We ran GGA-PBEsol on Al1 Ca3 (Fm-3m) and found that its formation energy from the elements is -0.1 eV/atom.
We ran MACE-MPA-0 (machine-learned potential) on ordered InP0.25As0.75 (R3m) and found that its GH is 22.28 GPa, its E_Hill is 59.07 GPa, its single-crystal elastic constant C11 is 92.99 GPa, its single-crystal elastic constant C12 is 41.46 GPa, its single-crystal elastic constant C13 is 34.90 GPa and its single-crystal elastic constant C33 is 99.95 GPa.